Calculations on an O atom (bonded to C; O-C 1.14 Å; one of 3 alike) of intact adsorbed Mo(CO)6 on clean β-Ga2O3(010) surface (coverage = 0.73/nm2) with r2SCAN+rVV10 (remark: the surface is metastable, as it has a lower form) yield a height along the surface normal, measured from the adsorbate-free slab's topmost heavy atom of 2.5 Å.
With a mean-field microkinetic model on RPBE//rev-vdW-DF2 (worse than guessing on published processes), we obtain for thermal ALD of W on W(110) from WH2Cp2, then O3, then H2 (doses: 10 Pa for 2 s then 100 Pa for 10 s then 100 Pa for 10 s, with 5 s purges) (remark: this model missed its lab check; the precursor already loosens a ligand as it lands; the model has no sink for the precursor's carbon, so any that stays limits growth; no sign that the precursor is stable; saturation is unsure, as dense layers rebuild the surface) an upper bound of the ALD temperature window, 50–400 °C scan of 400 °C.
Calculations on F at the O position adjacent to Al at the Hf position in hafnium oxide (HfO2) (Pca21, orthorhombic) (charge -1, spin 1/2, on the O site with 3 Hf at a mean 2.10 Å, about C1 symmetry, nucleus: F with 1 Al at 1.94 Å and 2 Hf at 2.40 to 2.47 Å, part of the defect, 2.47 Å from the atom with the most spin) with PBEsol on HSE06 geometries (remark: this charge is never the stable one; the electron may be partly the host's own; in a test radical the isotropic part was over 25% off the all-electron value) yield an a_iso(¹⁹F) of 235 MHz and an anisotropic hf coupling A_aniso of ¹⁹F (A∥ = A_iso + 2A_aniso) of 23.2 MHz.
Calculations on a Zn atom (bonded to 4 O; to 3 O without the defect; 3.52 Å from the defect) at interstitial H (charge -1; as a hydroxyl; nearest metals Zn at 2.4 Å, Zn at 2.5 Å, Zn at 2.6 Å, Zn at 2.8 Å and In at 3.3 Å) in amorphous In-Zn-O with In:Zn = 1:1 with r2SCAN meta-GGA (remark: such values missed their lab check; a learned potential made the glass; it may ionize in a larger cell; metals trap two of the electrons, and in HSE06 such forms are almost never as stable as charge +1) yield a ⁶⁷Zn quadrupole coupling constant (C_Q) of 34.9 MHz and an electric field gradient asymmetry parameter of 0.48.
With r2SCAN+rVV10 on rescaled rev-vdW-DF2 geometries, we obtain for subsurface H interstitial in Mo(110) (H in its lowest-energy position at 2.15–4.3 Å depth, 1.8 atoms nm⁻²) a dissolution energy of hydrogen (reference: 0.5 H2 gas, negative means exothermic) of 0.58 eV.
Calculations on an O atom (neighbours Ga at 1.81 Å (which has 4 O), In at 2.08 Å (5 O), In at 2.15 Å (6 O); 2.93 Å from the defect) at an O vacancy holding one H (charge -1; as H on metal; the missing O was bonded to 1 In, 2 Ga and 1 Zn; nearest metals Zn at 2.1 Å, In at 2.2 Å, Ga at 2.2 Å, Ga at 2.8 Å and Zn at 3.1 Å) in non-crystalline In–Ga–Zn oxide with [In]:[Ga]:[Zn] = 1:4:1 with HSE06 ΔSCF on r2SCAN geometries (remark: not checked against measurements; a learned potential made the glass; it may ionize in a larger cell; metals trap two of the electrons, and in HSE06 such forms are almost never as stable as charge +1; without the cell's charged background, about 0.2 eV higher per unit of positive charge) yield an O 1s XPS binding energy shift vs. the mean over O atoms in the defect-free film of -0.90 eV.
With transition-state theory on PBEsol, we obtain for a lone Bi adatom on stepped Ru(0001) at the B step (triangular microfacet) (remark: the same calculation in r2SCAN+rVV10 missed its lab check on barriers; only a scale, as the barrier is under 3 kT) a terrace hopping rate per path at 400 °C of 5.8e+10 s⁻¹.
With DFT (PBEsol), we obtain for the band of the O-H stretch of weakly hydrogen-bonded OH bonded to Si (the lower in wavenumber of 2 such; one mode per cell) at the reacting site before the step O-H* + Hf(OEt)4 → O-Hf(OEt)3* + EtOH on hydroxylated α-cristobalite SiO2(101) (single silanols, 4.9 OH/nm²) (lateral cell size 1.6 nm²) (remark: such values missed their lab check in r2SCAN+rVV10) an ω_harm of 3493 cm-1.